{"compound": "third saddle point on the path by which HF cleaves the Si–N bond of the silicon nitride model compound Si(NH2)2(OH)-NHSiH3 in water", "system": "2 further explicit waters, etchant at 1 mol/L, associative path; at this point: H transfer", "method": "B3LYP-D4/C-PCM", "Si-N bond distance (bond to the leaving group) [Å]": 1.730, "imaginary-mode frequency νi (magnitude) [cm⁻¹]": 125}
{"compound": "hexagonal La2O3", "space_group": "P-3m1", "system": "Sc on La's site, charge -1, spin 1/2, about Cs symmetry, nucleus: La with 7 O at 2.36 to 2.84 Å, 5.34 Å from the atom with the most spin", "method": "HSE", "remark": "the cell is far too small for this state", "integrated spin magnetization in the atom's Voronoi volume [electrons]": 0.061, "integrated p spin density inside the atomic PAW sphere [electrons]": 0.002, "atomic d spin population ρd (PAW sphere) [electrons]": 0.025, "atomic f spin population ρf (PAW sphere) [electrons]": 0.007}
{"compound": "amorphous In-Ga-Zn oxide (In:Ga:Zn = 3:2:1)", "system": "O atom (of those within 4 Å) whose 1s level changes most at an O vacancy holding one H (charge -1; with two electrons trapped on metals)", "method": "r²SCAN", "remark": "such values missed their lab check; a learned potential made the glass; most sites may ionize in a larger cell; some sites include a lasting rearrangement of the glass; most sites are probably less stable than at charge +1", "absolute value of C_Q(¹⁷O), averaged over 32 sites [MHz]": 3.89, "smallest absolute ¹⁷O NQCC (C_Q) of 32 oxygen sites [MHz]": 1.64, "32-site maximum of the magnitude of C_Q = eQV_zz/h for O-17 [MHz]": 6.78, "variability (1 SD) in the magnitude of the ¹⁷O QCC (C_Q) across 32 sites [MHz]": 1.33, "¹⁷O NMR quadrupolar coupling magnitude abs(C_Q), averaged over the 8 sites with 2 O–In and 1 O–Ga bonds each [MHz]": 4.59, "¹⁷O NQCC magnitude abs(C_Q), averaged over the 3 sites where it is bonded to 2 In, 1 Ga and 1 Zn [MHz]": 3.12}
{"compound": "dmbd (2,3-dimethylbutadiene) H-loss step Ru(dmbd)(CO)3* → Ru(CH3C(CH2)C(CH2)CH2)(CO)3* + H* on Ru(10-15) precovered with 5.9 CO per nm²", "system": "1.69 nm² cell, dmbd: 2,3-dimethylbutadiene", "method": "optB88-vdW//rev-vdW-DF2", "remark": "the same calculation in rev-vdW-DF2 missed its lab check on clean surfaces' barriers; the clean surface was searched harder than the layer", "transition-state energy relative to that on the clean surface, both referenced to the gas phase [eV]": 0.25}
{"compound": "bilayer of H-MoSeTe (Se-Mo-Te from the bottom) sliding from AbA BcB to AbA CaC stacking", "system": "site letters run upward through the stack, cations lowercase and anions uppercase", "method": "optB86b-vdW", "remark": "not checked against measurements", "in-plane lattice parameter a constrained to the monolayer value [Å]": 3.405, "change in the electrostatic potential discontinuity, top-side minus bottom-side vacuum [mV]": 110.5, "switchable out-of-plane polarization P_2D (half the absolute change in dipole per area) [pC/m]": 0.489}
{"compound": "wurtzite GaN", "space_group": "P63mc", "system": "Fe on Ga's site next to a vacancy of Ga, in its lowest form at each charge", "method": "HSE", "remark": "the spin is unsure; not checked against measurements", "change in charged-state formation energy at EF = VBM, q = -1, hydrostatic ΔV/V = -1.5% [meV]": 60, "change in charged-state formation energy at EF = VBM, q = -1, hydrostatic ΔV/V = +1.5% [meV]": -76, "strain-induced shift in formation energy under -2% in-plane biaxial strain on (001), q = -1, EF = E_VBM [meV]": -31, "strain-induced shift in formation energy under +2% in-plane biaxial strain on (001), q = -1, EF = E_VBM [meV]": -289, "change in defect formation energy at -1% strain under uniaxial stress along [100] for charge state -1, most favorable orientation, Fermi level at the VBM [meV]": -39, "change in defect formation energy at +1% strain under uniaxial stress along [100] for charge state -1, most favorable orientation, Fermi level at the VBM [meV]": -60}
{"compound": "anatase O2Ti", "space_group": "I4_1/amd", "system": "Cr at the Ti position, μ_tot(q = +1) = 1 μB, μ_tot(q = 0) = 2 μB", "method": "r²SCAN", "generalised configuration coordinate offset ΔQ between the +1 and 0 charge states [amu^½ Å]": 2.19, "maximum atomic displacement between charge states +1 and 0 [Å]": 0.17}
{"compound": "2H-AlN", "system": "S–Hf complex (S_N–Hf_Al), charge 0, spin 1, about C3v symmetry, nucleus: N with 4 Al at 1.93 to 1.96 Å and 1 Hf at 2.45 Å, 2.45 Å from the atom with the most spin", "method": "r2SCAN on HSE06 geometries", "¹⁴N NQCC [MHz]": 0.47, "integrated spin magnetization in the atom's Voronoi volume [electrons]": 0.056}
{"compound": "a-InGaZnO (In:Ga:Zn = 10:1:1)", "system": "O atom (bonded to 3 In and 1 Zn; 3.46 Å from the defect) at an O vacancy (charge 0; the missing O was bonded to 4 In; nearest metals In at 1.8 Å, In at 2.0 Å, In at 2.4 Å, In at 2.7 Å and In at 3.9 Å)", "method": "r²SCAN", "remark": "not checked against measurements; a learned potential made the glass; with the core hole its sign may differ", "O 1s binding energy shift without final-state effects, relative to the O average in the defect-free film [eV]": 0.64, "O 1s binding energy shift without final-state effects, relative to the same atom in the absence of the defect [eV]": 0.12}
{"compound": "Al2Pt", "space_group": "Fm-3m", "system": "rearranged defect that replaces one Al with C", "method": "RPBE + defect scattering theory", "remark": "not checked against measurements; less reliable, as a host atom has left its site", "Δρ0/c in the dilute limit [μΩ cm per at.%]": 14.8}
{"compound": "cassiterite (O2Sn)", "system": "Os at the Sn position, charge +3, spin 1/2, about D2h symmetry, nucleus: Sn with 6 O at 2.03 to 2.18 Å, 3.24 Å from the atom with the most spin, mean of 2 alike", "method": "HSE", "integrated spin magnetization in the atom's Voronoi volume [electrons]": 0.019, "Ns↑ − Ns↓ in the atom's PAW sphere [electrons]": 0.011, "integrated p spin density inside the atomic PAW sphere [electrons]": 0.012, "atomic d spin population ρd (PAW sphere) [electrons]": 0.007, "atomic f spin population ρf (PAW sphere) [electrons]": 0.001}
{"compound": "thermal ALD of CoSi on Co/Si-terminated CoSi(100) from CoCp2, then SiHCl3, then H2", "system": "doses: 10 Pa for 2 s then 100 Pa for 10 s then 100 Pa for 10 s, with 5 s purges", "method": "a mean-field microkinetic model on r2SCAN+rVV10//rev-vdW-DF2 (worse than guessing on published processes)", "remark": "this model missed its lab check; growth from the precursor alone may be false; the model has no sink for the precursor's carbon, so any that stays limits growth; some by-products' volatility is assumed; the slab's lower magnetic state isn't used", "ALD window start temperature (temperature scan 50 to 400 °C) [°C]": 400}
{"compound": "monoclinic HfO2", "space_group": "P21/c", "system": "Ba on Hf's site, charge -1, spin 1/2, about C1 symmetry, nucleus: Hf with 7 O at 2.04 to 2.21 Å, 2.16 Å from the atom with the most spin", "method": "r2SCAN on HSE06 geometries", "remark": "this charge is never the stable one; the isotropic part lacks core polarization", "isotropic component of the ¹⁷⁷Hf hyperfine tensor [MHz]": -9.67, "¹⁷⁷Hf anisotropic hyperfine parameter b (A∥ = a + 2b) [MHz]": -0.53}
{"compound": "a-InGaZnO (In:Ga:Zn = 2:1:3)", "system": "Zn atom (bonded to 4 O; to 5 O without the defect; 2.53 Å from the defect) at interstitial H (charge -1; as H on metal; nearest metals Zn at 1.7 Å, Zn at 1.7 Å, Zn at 2.5 Å, Zn at 2.7 Å and In at 3.0 Å)", "method": "HSE06 on r2SCAN geometries", "remark": "such values missed their lab check; a learned potential made the glass; usually not the lowest form at this charge; includes a lasting rearrangement of the glass", "⁶⁷Zn quadrupolar coupling constant C_Q [MHz]": 30.5}
{"compound": "alpha-quartz O2Si", "system": "Cu–Mg complex (Cu_i–Mg_Si), charge -1, atom: Cu with 4 O at 1.98 to 2.53 Å, part of the defect", "method": "r2SCAN ΔSCF", "remark": "such values missed their lab check, which had only other elements", "Cu 2p core-level shift with respect to the copper interstitial in the +1 charge state [eV]": -2.72, "Cu 2p BE shift due to initial-state effects, relative to the Cu_i defect at q = +1 [eV]": -2.65, "final-state contribution to the Cu 2p core-level shift relative to interstitial Cu in charge state +1 [eV]": -0.07}
{"compound": "H-substituted cubic SrTiO3 (Pm-3m) ([H] = 6.2×10²⁰ cm⁻³, 1.23% of O sites)", "system": "neutral dopants in a periodic supercell, undoped r2SCAN lattice parameters, without SOC", "method": "TASK on r2SCAN geometries", "remark": "not checked against measurements", "height of the Fermi level above the conduction band bottom [eV]": 0.099}
{"compound": "a-InGaZnO (In:Ga:Zn = 1:2:1)", "system": "O atom (bonded to 2 In, 1 Ga and 1 Zn; to 2 In and 1 Ga without the defect; 3.53 Å from the defect) at interstitial H (charge -1; as a hydroxyl; nearest metals In at 2.7 Å, In at 2.9 Å, Ga at 3.1 Å, Ga at 3.2 Å and In at 3.2 Å)", "method": "r²SCAN", "remark": "not checked against measurements; a learned potential made the glass; metals trap two of the electrons, and in HSE06 such forms are almost never as stable as charge +1; includes a lasting rearrangement of the glass; without the cell's charged background, about 0.2 eV higher per unit of positive charge; with the core hole its sign may differ", "O 1s binding energy shift without final-state effects, relative to the O average in the defect-free film [eV]": -0.40, "O 1s binding energy shift without final-state effects, relative to the same atom in the absence of the defect [eV]": -0.38}
{"compound": "amorphous In-Ga-O with In:Ga = 1:2", "system": "O atom (neighbours Ga at 1.84 Å (which has 4 O), Ga at 1.87 Å (5 O), Ga at 1.89 Å (6 O)), quenched, defect-free, sample ID 6, 1 eV broadening applied, energy calibrant: measured ZnO peak", "method": "r2SCAN with a full core hole", "remark": "not checked against measurements; a learned potential made the glass", "peak absorption cross section at the oxygen K edge (1st peak out of 2) [Mb]": 1.47, "σ_abs at O K-edge peak 2 of 2 [Mb]": 1.02}
{"compound": "a-InGaZnO (In:Ga:Zn = 1:4:1)", "system": "O atom (bonded to 2 Ga and 1 Zn at 1.86 to 1.92 Å), no defects, quench #4", "method": "LAK on r2SCAN geometries", "remark": "such values missed their lab check; a learned potential made the glass", "¹⁷O NMR quadrupolar coupling parameter C_Q [MHz]": 4.96}
{"compound": "W", "space_group": "Pm-3n", "system": "Cd at a substitutional site, lowest-energy inequivalent site", "method": "RPBE on r2SCAN geometries", "remark": "not checked against measurements", "dissolution energy of Cd, referenced to bulk Cd [eV]": 2.47}
{"compound": "H/GaAs(110) with 1.5 H atoms nm⁻² adsorbed on the originally clean surface", "system": "1.35 nm² surface cell", "method": "r2SCAN+rVV10", "Q_Bader (mean, before modification) of surface As that ends up bonded to 1 added H [e]": -0.63, "post-modification mean Bader charge of surface As bound to 1 added H [e]": -0.30, "⟨d(As–Ga)⟩ of the intact back bonds before modification for surface As bonded to 1 of the added H atoms [Å]": 2.435, "average length of the unbroken As–Ga back bonds after surface modification, for surface As atoms with 1 added H attached [Å]": 2.480}
{"compound": "the aqueous reaction S(O)2(OH)(OOH) + Ge(OH)2(GeH3)2 → H2SO4 + Ge(OH)2(GeH3)(OGeH3)", "system": "undissociated molecules at 1 mol/L in pure water, no explicit solvent", "method": "r2SCAN-D4/SMD//B3LYP-D4", "remark": "checked against only a few measurements", "change in Gibbs energy on reaction at 25 °C [kJ mol⁻¹]": -387.8}
{"compound": "initially bare Ge(100), with buckled dimers (p(2×2)), then modified (added Br: 6.3 per nm²)", "system": "recoil ejection of GeBr from the surface, kick along the outward normal to the group GeBr as a whole, which has 3 Ge-Ge bonds to the surface and whose Ge lies 2.18 Å below the highest atom, 1.28 nm² cell at 0 K, one trajectory after a recoil of 7.012 eV", "method": "r2SCAN molecular dynamics", "increase in potential energy at t = 190.74 fs [eV]": 4.94, "increase in potential energy at t = 240.33 fs [eV]": 5.33, "increase in potential energy at t = 295.15 fs [eV]": 5.34}
{"compound": "second transition state in the aqueous cleavage of the Si-Si bond of Si(OH)2-Si on an edge of a ten-atom cage cut from silicon and capped with H, as on a (100) face (a cluster model of silicon) by HF2⁻ with NH4⁺", "system": "3 further explicit waters, etchant at 1 mol/L, its parts already together, associative path; at this point: Si-Si breaks", "method": "ωB97M-V/SMD//B3LYP-D4", "Si-Si WBO (bond to leaving group)": 0.34, "IAO charge on the central Si atom [e]": 1.47, "intrinsic atomic orbital (IAO) charge of the departing silicon [e]": -0.38}
{"compound": "orthorhombic (Pca2_1) Hf0.5Zr0.5O2(001) ferroelectric capacitor with Mo(110) electrodes at zero bias", "system": "N = 8 cation planes, ordered solid solution, bcc Mo coherently strained to the film, abrupt single-domain slab, P measured from cubic Fm-3m fluorite, one monolayer of Al in place of the top electrode's first plane, polarized away from the top interface", "method": "r2SCAN+rVV10", "remark": "not checked against measurements; an electrode reconstructed", "out-of-plane electric field E_film (negative if opposed to the polarization P) [MV/cm]": 1.1}
{"compound": "thermal ALD of CuAl2 on Al-terminated θ-CuAl2(001) from Cu(P(CH3)3)(acac), then Al(CH3)2Cl, then H2", "system": "doses: 10 Pa for 2 s then 100 Pa for 10 s then 100 Pa for 10 s, with 5 s purges, acac: acetylacetonate", "method": "a mean-field microkinetic model on RPBE//rev-vdW-DF2 (worse than guessing on published processes)", "remark": "this model missed its lab check; the precursor already loosens a ligand as it lands; the model has no sink for the precursor's carbon, so any that stays limits growth; saturation is unsure, as dense layers rebuild the surface; the cycles deposit an excess of the co-reactant's metal, with solid Al2O3 favoured; the co-reactant alone keeps depositing its own metal; not yet steady", "net growth per cycle (GPC) of Al at 300 °C [atoms/nm²]": 1.7, "net growth per cycle (GPC) of Cu at 300 °C [atoms/nm²]": 0.00}
{"compound": "TiSi", "space_group": "Pnma", "system": "W migration by the vacancy mechanism, on Ti's site, paired with a vacancy of Ti, axes b < c < a", "method": "PBEsol on r2SCAN geometries", "remark": "the same calculation in r2SCAN missed its lab check", "Q at fixed vacancy concentration [eV]": 3.85}
{"compound": "SiO2 on Si(001)", "system": "O atom (bonded to 1 Si at 1.60 Å and 1 Al at 1.67 Å with an angle of 140°; bonded to the added Al; 3.7 Å into the amorphous SiO2 from the interface) at a Si dangling bond (backed by three O) with Al in place of the Si (charge 0; 3.2 Å into the amorphous SiO2 from the interface) in a stack", "method": "PBEsol ΔSCF on HSE06 geometries", "remark": "atoms' shifts narrowly missed their lab check; one small model of the interface", "O 1s BE shift vs. the same atom without the defect [eV]": -0.34, "initial-state contribution to the O 1s core-level shift relative to the same atom without the defect [eV]": -0.29, "final-state term of ΔEB(O 1s) relative to the same atom in the defect-free model [eV]": -0.05}
{"compound": "the gas-phase dissociation TePhCl → TeCl + Ph", "method": "B2GP-PLYP-D3(BJ)//ωB97X-D3(BJ)", "remark": "not checked against measurements", "bond dissociation energy at 0 K [eV]": 2.78}
{"compound": "sapphire (Al2O3)", "system": "Mg–C complex (Mg_Al–C_Al), charge +1, spin 1/2, about C1 symmetry, nucleus: Al with 6 O at 1.86 to 1.96 Å, 1.91 Å from the atom with the most spin", "method": "DD-PBE0 on HSE06 geometries", "quadrupole coupling constant CQ(²⁷Al) [MHz]": 1.87, "integrated spin magnetization in the atom's Voronoi volume [electrons]": -0.006}
{"compound": "heavily selenium-doped 3C-SiC (F-43m) with 1.56% carbon-site substitution (7.6×10²⁰ cm⁻³)", "system": "neutral dopants in a periodic supercell, undoped r2SCAN lattice parameters, without SOC", "method": "LAK on r2SCAN geometries", "remark": "the same calculation in HSE06 missed its lab check; the mass is rough, as the band is strongly mixed", "m*e,opt [m_e]": 0.375, "unscreened plasma energy ħω_p [eV]": 2.36}
{"compound": "2H-MoSe2 (P63/mmc) substitutionally doped with chlorine to 3.2×10²⁰ cm⁻³ (1% of the selenium sites)", "system": "layered bulk, q = 0 dopants in a periodic supercell, cell fixed at the host r2SCAN+rVV10 lattice, dopant site 3m, spin-orbit coupling not included", "method": "TASK on r2SCAN+rVV10 geometries", "remark": "not checked against measurements; another form is close in energy, and other methods may prefer it; its carriers are neither clearly free nor bound", "net magnetic moment per dopant [μ_B]": 0.95, "spin magnetic moment at the Cl site [μ_B]": 0.03, "local magnetic moment on the neighbors of Cl [μ_B]": 0.90}